Within DFT-r2SCAN, Sn2Pd5Ag5 in Pmmm (1 + 1 superlattice) is found to have an average distance d_avg from Ag to the 12 nearest atoms of 2.877 angstrom.